Simulation summary

According to HSE12+SOC, a two-dimensional crystal of Pb4O2SBr2 (No. 12) (number of layers: 2) has a calculated direct band gap of 2.691 eV and an orientationally averaged effective hole mass (harmonic average) of 0.947 m_e.